PBE+D3(BJ) predicts that Ag7In3 (P3m1) (-0.75% biaxial strain in the (0001) plane) (remark: doubtful) has an energy relative to the unstrained cell of 1.062 meV/atom.
rigid-ion Morse (force field) predicts that Ni3MgO4 (R-3m) (biaxial ε∥ = +2.4%, (11-20) plane) has an energy relative to the unstrained cell of 11.89 meV/atom and a mean in-plane stress, positive in tension of 8.265 GPa.
LDA predicts that SnTiBa2O6 (P4/mmm) (biaxial ε∥ = -1%, (110) plane) (remark: doubtful) has an energy relative to the unstrained cell of 3.335 meV/atom.
PBE+D3(BJ) gives Al2NP (R3m) ([0001]–[1-100] shear strain: +3.38%) an energy relative to the unstrained cell of 2.613 meV/atom and a shear stress of 1.634 GPa.